Simulation summary

Task: estimate the LDA result for H6 Li1 Na2 Rh1 in Fm-3m, no. 225.
Answer: average electron effective mass 0.71 m_0

Task: estimate the r2SCAN result for Ga1 In1 Mg3 O6 in R3m, no. 160.
Answer: average electron effective mass 0.32 m_0

Q: What does r²SCAN+SOC give for Ba4 N2 S2 Sr1 in C2/m, no. 12?
A: The average electron effective mass is 0.36 m_0.

Task: estimate the PBEsol result for Sr2BiTaO6 in C2/m.
Answer: average electron effective mass 0.48 m_0

Q: What does optB88-vdW give for RbCa2TaO5 in Immm?
A: The average electron effective mass is 1.07 m_0.

Task: estimate the HSE06 result for C1 K1 P1 in Cc, no. 9 (remark: doubtful).
Answer: average electron effective mass 1.16 m_0

Task: estimate the PBEsol result for C3 Hf1 Ti2 in P3m1, no. 156 (remark: doubtful: the gap is so narrow that the bands may be inverted).
Answer: average electron effective mass 0.52 m_0

Q: What does LDA give for As2 Ca1 O8 Pt1 in C2/m, no. 12 (remark: doubtful)?
A: The average electron effective mass is 1.57 m_0.

Task: estimate the PBEsol result for Pb3ZnS3Se in P3m1.
Answer: average electron effective mass 0.48 m_0

Task: estimate the r2SCAN result for Br2 Cl1 Rb3 in Cmcm, no. 63.
Answer: average electron effective mass 0.40 m_0

Task: estimate the SCAN+rVV10 result for H2 K2 Se1 in C2/c, no. 15 (remark: doubtful).
Answer: average electron effective mass 0.62 m_0

Q: What does r2SCAN give for Cd1 Mg1 O4 Zn2 in I-42m, no. 121?
A: The average electron effective mass is 0.22 m_0.

Task: estimate the HISS result for Hg1 Pb4 Se2 Te3 in R3m, no. 160.
Answer: average electron effective mass 0.18 m_0

Task: estimate the r2SCAN result for LaAgO3 in Ama2 (remark: doubtful).
Answer: average electron effective mass 2.45 m_0

Q: What does SOGGA give for Al4 N1 P3 in Cm, no. 8 (remark: doubtful)?
A: The average electron effective mass is 0.40 m_0.

Task: estimate the PBEsol result for K3Li2I5 in Imm2.
Answer: average electron effective mass 0.33 m_0